Computed values

We ran the study of a defect (r2SCAN+rVV10, against HSE06's band edges, with one trapped carrier's self-interaction removed) on Ag on Mg's site in Mg4CdSe5 in P3m1 and found that its E_f(defect) at EF = (EV + EC)/2 for the most favorable chemical potentials is 0.33 eV.
When La2IrCu3(111) surface in Fmmm, orthorhombic is calculated with DFT (r2SCAN), the WF is 3.25 eV.
We ran DFT (r2SCAN) on Cd4OS3 in Pmn21, orthorhombic and found that its V/N is 22.7 Å3/atom.
We ran hybrid DFT (HSE06) on Pr3NbO4Br6 in P63/m (remark: 4f levels left out) and found that its theoretical electronic band gap is 3.50 eV.